First-principles data

tetragonal Y$_3$Ta$_2$N$_6$ (space group I4/mmm) | r2SCAN | absorption cross section per unit volume of a small sphere in water from 400 to 700 nm: 3.9 μm²/μm³ | absorption cross section per unit volume of a small sphere in water from 700 to 1350 nm: 14 μm²/μm³
tetragonal Y$_2$Pt$_3$CuSi$_4$ (space group P-4m2) | r2SCAN | absorption cross section per unit volume of a small sphere in water from 400 to 700 nm: 21 μm²/μm³ | absorption cross section per unit volume of a small sphere in water from 700 to 1350 nm: 6.9 μm²/μm³